ordered PtSe1.8Te0.2 in P3m1, #156; rVV10; near-Fermi-level density of states (DOS, window half-width ≈ 0.4 eV): 0.327 states/eV per atom
Al9Cu2Pt4 in P3m1, #156, neutral Pt monovacancy (site 3 of 4), 45-atom simulation cell, with respect to the elemental phases; BEEF-vdW (remark: doubtful: it includes the strain energy of another functional's geometry); defect formation energy: 2.90 eV